## free film of brookite (Pbca) TiO2, with water at a chemical potential of -1.0 eV from a free molecule's energy at 0 K, from bulk and surface energies alone
r2SCAN+rVV10 results
remark: this method missed its lab check; probably wrong, as the bulk phases come out in the wrong order
thickness above which it is more stable than the rutile (P42/mnm) phase (at that phase's density): 8.3 nm